DFT results

Within r2SCAN, mercury incorporated on the thallium sublattice in hexagonal TlBr (thallium bromide) in P6$_{3}$/mmc, #194 (1 out of 18) is found to have a net spin magnetic moment per cell of 1 Bohr magnetons and a highest spin magnetic moment among all atomic sites of 0.444 Bohr magnetons.
Within r2SCAN+rVV10, a neutral phosphorus vacancy in triclinic MnVP$_{2}$O$_{8}$F$_{2}$ in P-1, #2 (periodic cell with 28 atoms) (remark: doubtful) is found to have a net spin magnetic moment per cell of 3 Bohr magnetons and a highest spin magnetic moment among all atomic sites of 2.185 Bohr magnetons.
B substituting for N (next to 3 Hf and 3 Zr) in Hf2Zr2VN5 in R-3m (1 in 20) was studied in PBEsol, where its net spin magnetic moment per cell equals 0.082 Bohr magnetons and its highest spin magnetic moment among all atomic sites equals 1.060 Bohr magnetons.
Within PBEsol, antimony incorporated on the tellurium sublattice in monoclinic CuAlSTe in Cc, #9 (1 out of 8) (remark: doubtful: the moment doesn't fit the electron count, so bands are partly filled on this k-mesh) is found to have a net spin magnetic moment per cell of 0.832 Bohr magnetons and a highest spin magnetic moment among all atomic sites of 0.131 Bohr magnetons.
Within r2SCAN, silicon incorporated on the thallium sublattice (6-fold site) in orthorhombic Nb$_{2}$Tl$_{5}$S$_{4}$Cl$_{9}$ in Immm, #71 (1 out of 10) is found to have a net spin magnetic moment per cell of 1 Bohr magnetons and a highest spin magnetic moment among all atomic sites of 0.402 Bohr magnetons.
A neutral bromine vacancy (site 2 of 3) in triclinic Li$_{2}$TlMnBr$_{6}$ (lithium thallium manganese bromide) in P-1, #2 (periodic cell with 30 atoms) was studied in r2SCAN+rVV10, where its net spin magnetic moment per cell equals 13 Bohr magnetons and its highest spin magnetic moment among all atomic sites equals 4.205 Bohr magnetons.
Within HSE06, tantalum incorporated on the plutonium sublattice in rhombohedral SrPuO$_{4}$ (strontium plutonium oxide) in R-3m, #166 (1 out of 4) is found to have a net spin magnetic moment per cell of 5 Bohr magnetons and a highest spin magnetic moment among all atomic sites of 2.579 Bohr magnetons.
Within OFR2, niobium incorporated on the hafnium sublattice in orthorhombic Rb$_{2}$Ag$_{2}$HfS$_{4}$ (rubidium silver hafnium sulfide) in C222, #21 (1 out of 4) is found to have a net spin magnetic moment per cell of 0.948 Bohr magnetons and a highest spin magnetic moment among all atomic sites of 0.562 Bohr magnetons.
Germanium incorporated on the tellurium sublattice in NiAs-type MgTe (doped with 6.25% germanium) was studied in LAK, where its net spin magnetic moment per cell equals 2 Bohr magnetons and its highest spin magnetic moment among all atomic sites equals 0.524 Bohr magnetons.
Silver incorporated on the scandium sublattice in delafossite ScCuO$_{2}$ in R-3m, #166 (doped with 14.3% silver) was studied in r2SCAN, where its net spin magnetic moment per cell equals 2 Bohr magnetons and its highest spin magnetic moment among all atomic sites equals 0.445 Bohr magnetons.
Within PBEsol, Ge substituting for Al in HgGaAlTe4 in I-4 (1 in 5) (remark: doubtful) is found to have a net spin magnetic moment per cell of 0.305 Bohr magnetons and a highest spin magnetic moment among all atomic sites of 0.037 Bohr magnetons.
Within r2SCAN, a neutral rubidium vacancy (site 2 of 3) in monoclinic Rb$_{3}$KCu$_{2}$P$_{2}$ (rubidium potassium copper phosphide) in Pm, #6 (periodic cell with 32 atoms) (remark: doubtful: the moment doesn't fit the electron count, so bands are partly filled on this k-mesh) is found to have a net spin magnetic moment per cell of 0.502 Bohr magnetons and a highest spin magnetic moment among all atomic sites of 0.064 Bohr magnetons.
A neutral barium vacancy in tetragonal Ba$_{2}$CuWO$_{6}$ (barium copper tungsten oxide) in I4/mmm, #139 (periodic cell with 30 atoms) was studied in r2SCAN (remark: doubtful: the moment doesn't fit the electron count, so bands are partly filled on this k-mesh), where its net spin magnetic moment per cell equals 4.591 Bohr magnetons and its highest spin magnetic moment among all atomic sites equals 0.907 Bohr magnetons.
Mg substituting for V in Sr3V2O8 in R-3m (1 in 4) was studied in r2SCAN, where its net spin magnetic moment per cell equals 3 Bohr magnetons and its highest spin magnetic moment among all atomic sites equals 0.734 Bohr magnetons.
Within r2SCAN+D3(BJ), a neutral calcium vacancy in cubic CaGa$_{2}$O$_{4}$ (calcium gallium oxide) in Fd-3m, #227 (periodic cell with 28 atoms) is found to have a net spin magnetic moment per cell of 2 Bohr magnetons and a highest spin magnetic moment among all atomic sites of 0.476 Bohr magnetons.
Cadmium incorporated on the indium sublattice in cubic La-Ag-In-Ga compound LaAgInGa in F-43m, #216 (doped with 25% cadmium) was studied in HSE06 (remark: doubtful), where its net spin magnetic moment per cell equals 1 Bohr magnetons.
Iron incorporated on the germanium sublattice in rhombohedral GeAs$_{2}$Te$_{4}$ in R-3m, #166 (doped with 14.3% iron) was studied in TM, where its net spin magnetic moment per cell equals 4 Bohr magnetons and its highest spin magnetic moment among all atomic sites equals 3.094 Bohr magnetons.
A neutral aluminum vacancy (site 1 of 2) in tetragonal Al$_{3}$B$_{2}$As$_{5}$ in I-4m2, #119 (periodic cell with 50 atoms) was studied in PBEsol (remark: doubtful), where its net spin magnetic moment per cell equals 0.083 Bohr magnetons and its highest spin magnetic moment among all atomic sites equals 0.014 Bohr magnetons.
Silicon incorporated on the oxygen sublattice (site 3 of 3) in double perovskite MgLa$_{2}$TiO$_{6}$ (1 out of 24) was studied in PBEsol, where its net spin magnetic moment per cell equals 2 Bohr magnetons and its highest spin magnetic moment among all atomic sites equals 0.557 Bohr magnetons.
A neutral Cl vacancy (site 4 of 6) in SbBrCl3 in P1 (30-atom cell) was studied in LDA, where its net spin magnetic moment per cell equals 1 Bohr magnetons and its highest spin magnetic moment among all atomic sites equals 0.247 Bohr magnetons.
Within rVV10, titanium incorporated on the gallium sublattice in rhombohedral GaS (gallium sulfide) in R-3m, #166 (doped with 12.5% titanium) is found to have a net spin magnetic moment per cell of 1 Bohr magnetons and a highest spin magnetic moment among all atomic sites of 0.662 Bohr magnetons.
W substituting for Nb in CsNbCl6 in R-3m (1 in 4) was studied in LDA, where its net spin magnetic moment per cell equals 0.998 Bohr magnetons and its highest spin magnetic moment among all atomic sites equals 0.623 Bohr magnetons.
Within rVV10, a neutral lithium interstitial in orthorhombic BSF in Amm2, #38 (periodic cell with 24 atoms) (remark: doubtful) is found to have a net spin magnetic moment per cell of 0.084 Bohr magnetons and a highest spin magnetic moment among all atomic sites of 0.005 Bohr magnetons.
Within PBEsol, phosphorus incorporated on the sulfur sublattice (site 3 of 3) in monoclinic CsAgTeS$_{3}$ in P2$_{1}$/c, #14 (1 out of 12) (remark: doubtful) is found to have a net spin magnetic moment per cell of 0.333 Bohr magnetons and a highest spin magnetic moment among all atomic sites of 0.096 Bohr magnetons.